{"formula": "V2ZrHfO8", "sg": "C222", "xc": "PBE", "density ρ [g/cm^3]": 5.452, "mean NN distance [Å]": 1.970, "lattice constant a [Å]": 5.483, "cell length b [Å]": 10.12, "unit-cell parameter c [Å]": 5.484, "average nearest-neighbor distance at the 6-coordinate V site [Å]": 1.963}
{"formula": "SnGeO2", "sg": "R-3m", "xc": "PBE", "density ρ [g/cm^3]": 6.191, "mean NN distance [Å]": 2.434, "lattice constant a [Å]": 3.467, "unit-cell parameter c [Å]": 17.26, "average nearest-neighbor distance at the 6-coordinate O site [Å]": 2.467}